formula  space group  case  functional  remark  result  experimental value
ZnTeO4  P2/c, monoclinic  at 4 GPa  hybrid DFT (HSE06)  -  calculated direct gap Eg,dir 3.329 eV  -
magnesium orthosilicate  Fddd, orthorhombic  -  DD-r2SCANH  -  calculated E_gap 8.13 eV  Mg2SiO4 (forsterite, Pnma): band gap = 8.8 eV (298 K, approximate value)
MnPdNi10  C2/m, monoclinic  -  DFT (PBEsol)  -  net spin moment 0.81 μB per atom  -
MnNiIrSn  Pmmm, orthorhombic  -  DFT (r2SCAN)  -  volume per atom 14.7 Å^3/atom  -
BaAgN2  P4/mmm  -  WC  -  electronic density of states near the Fermi level (within about 0.2 eV) 1.105 states/eV per atom; mean Fermi speed 3.019 10⁵ m/s; arithmetic mean of the Voigt and Reuss shear moduli 26.99 GPa; isotropic Young's modulus in the Voigt–Reuss–Hill (VRH) scheme 73.03 GPa; c11 180.2 GPa; c12 97.13 GPa  -
La2MnFeO6  R-3, rhombohedral  -  HISS  -  volume per atom 11.7 Å^3/atom  -
cubic titanium trialuminide  -  +1.5% shear strain between [110] and [001]  EAM (force field)  without LO-TO splitting  top zone-centre optical mode 397 cm⁻¹  -
Ti5NbCN5  P3m1, trigonal  -  SevenNet-0 (machine-learned potential)  -  c44 177.7 GPa; Hill-averaged Poisson ratio 0.302; isotropic aggregate VP 8.857 km s⁻¹; transverse sound velocity vt of the polycrystalline aggregate 4.719 km s⁻¹; Debye temperature ΘD from the average sound velocity 730.0 K  -
InHCl2  R-3m, rhombohedral  -  PET-MAD-S 1.6 (machine-learned potential)  -  volume per atom 31.8 Å^3/atom  -
CuAl2-type dichromium boride  -  -  hybrid DFT (HSE06)  -  formation energy from the elements 0.31 eV atom⁻¹  -
TiAgCu4  F-43m, cubic  -  r2SCAN+SOC  -  volume per atom 13.2 Å^3/atom  -
Na2YScSe4  P2/m, monoclinic  -  hybrid DFT (HSE06)  -  Debye temperature ΘD from the average sound velocity 293.6 K  -